Computed values

PBE predicts that a (11-20) slab of δ-AuSn (P63/mmc, No. 194) (4.3 Å thick film) has a density of states within about 0.4 eV of the Fermi energy of 0.444 states/eV per atom. PBE predicts that GeSiC (C2/m, No. 12) has a density of states within about 0.4 eV of the Fermi energy of 0.082 states/eV per atom. r²SCAN predicts that substitutional aluminum on the indium site (AlIn) in LuAu2In (Fm-3m, No. 225) (x_Al = 12.5%) has a density of states within about 0.4 eV of the Fermi energy of 0.340 states/eV per atom. PBE predicts that Pt substituting for Ru in B2 RuAl (Pm-3m) (1 in 16) (remark: doubtful) has a density of states within about 0.4 eV of the Fermi energy of 0.688 states/eV per atom. r²SCAN gives a neutral missing hafnium atom (VHf) (next to 6 N) in Hf5C3N2 (R-3m, No. 166) (supercell of 30 atoms) a density of states within about 0.4 eV of the Fermi energy of 0.089 states/eV per atom. PW91 gives ZrS (zirconium monosulfide) (Pmmn, No. 59) (ε_biaxial = +1%, strain plane (100)) a density of states within about 0.4 eV of the Fermi energy of 0.614 states/eV per atom. r2SCAN+D3(BJ) predicts that neutral boron on the carbon site (BC) (next to 1 C and 8 Nb) in Nb6BC3 (C2, No. 5) (supercell of 30 atoms) has a density of states within about 0.4 eV of the Fermi energy of 0.364 states/eV per atom. PBE predicts that substitutional oxygen on the nitrogen site (ON) in TaNbCN (P3m1, No. 156) (-0.5% equibiaxial strain parallel to (0001), O doping level 25%) has a density of states within about 0.4 eV of the Fermi energy of 0.367 states/eV per atom. rev-vdW-DF2 predicts that a neutral As interstitial in ZrCuSiAs (P4/nmm) (32-atom cell) has a density of states within about 0.4 eV of the Fermi energy of 0.321 states/eV per atom. PBEsol predicts that neutral oxygen at an interstitial site (O(i)) in Ag5CuSn2 (Pmm2, No. 25) (supercell of 32 atoms) has a density of states within about 0.4 eV of the Fermi energy of 0.272 states/eV per atom. SCAN gives B2 YZn (Pm-3m, No. 221) (remark: doubtful) a density of states within about 0.4 eV of the Fermi energy of 0.784 states/eV per atom. r²SCAN gives substitutional arsenic on the tellurium site (AsTe) (next to 6 Ge) in Ge2SbAuTe5 (P3m1, No. 156) (substituted fraction x = 1/20) a density of states within about 0.4 eV of the Fermi energy of 0.485 states/eV per atom. r2SCAN+D3(BJ)-ATM gives NbW3S4Te4 (R3m, No. 160) (remark: doubtful) a density of states within about 0.4 eV of the Fermi energy of 0.266 states/eV per atom. LDA gives an atomically thin sheet of Nb3S3Te2Se (remark: doubtful: the average over energy may be far from the value at the Fermi level itself, and can even change the other way) a density of states within about 0.4 eV of the Fermi energy of 0.743 states/eV per atom. PBE gives substitutional sulfur on the nitrogen site (S(N)) in FeVN2Cl2 (P-6m2, No. 187) (x_S = 12.5%) a density of states within about 0.4 eV of the Fermi energy of 0.292 states/eV per atom, a near-EF spin polarization of -21.55 %, a net magnetic moment of the simulation cell (spin only) of 16.2 Bohr magnetons and a largest local magnetic moment (spin contribution) of 3.398 Bohr magnetons. PBEsol predicts that substitutional tungsten on the vanadium site (W(V)) in VTaC2 (P4/mmm, No. 123) (x_W = 12.5%) has a density of states within about 0.4 eV of the Fermi energy of 0.482 states/eV per atom.